| compound | space group | case | theory | remark | result |
|---|---|---|---|---|---|
| AsGaIn₃N₃ | Pm | Cd substituting for In (Cd_In) (next to 3 N), 8.33% Cd | DFT (PBEsol) | doubtful: the cells may differ in a second way, such as a distortion that only some of them made, so their differences needn't come from the stated change | DOS within ~0.4 eV of EF 0.098 states/eV per atom |
| As₃Hf₂Si | P4̄m2 | P substituting for As (P_As) (8-fold site), 1 in 12 | DFT (PBEsol) | - | DOS within ~0.4 eV of EF 0.287 states/eV per atom |
| CaLiSn | P6̄m2 | Cd substituting for Li (Cd_Li) (3-fold site), 1 in 12 | rev-vdW-DF2 | doubtful | DOS within ~0.4 eV of EF 0.341 states/eV per atom |
| Al | - | - | r2SCAN meta-GGA | - | DOS within ~0.4 eV of EF 0.379 states/eV per atom |
| Zr2Rh | I4/mcm | - | r2SCAN meta-GGA | - | DOS within ~0.4 eV of EF 1.199 states/eV per atom |
| Co₂FeSi | Fm3̄m | neutral Si on the Fe site (Si_Fe), 32-atom cell | DFT (PBE) | doubtful | DOS within ~0.4 eV of EF 0.717 states/eV per atom; spin polarisation in the vicinity of the Fermi level -46.10 % |
| Hf₃N₅Zr₂ | R3̄m | Sc substituting for Zr (Sc_Zr), 25% Sc | revPBE | - | DOS within ~0.4 eV of EF 0.290 states/eV per atom |
| C₂HfZr | P4/mmm | O substituting for C (O_C) (next to 2 Hf and 4 Zr), 25% O | r2SCAN meta-GGA | - | DOS within ~0.4 eV of EF 0.211 states/eV per atom |
| SbTe₂ | P3̄m1 | Si substituting for Sb (Si_Sb), 1 in 9 | DFT (PBEsol) | - | DOS within ~0.4 eV of EF 0.615 states/eV per atom |
| rock-salt InN | Fm-3m | O substituting for N, 1 in 16 | DFT (PBEsol) | - | DOS within ~0.4 eV of EF 0.053 states/eV per atom |
| MoN₂Nb | P6̄m2 | - | DFT (PBEsol) | - | DOS within ~0.4 eV of EF 0.515 states/eV per atom |
| AlC₂Ti₃ MAX phase | - | Nb substituting for Ti (Nb_Ti) (3-fold site), 5.56% Nb | DFT (PBE) | - | DOS within ~0.4 eV of EF 0.328 states/eV per atom |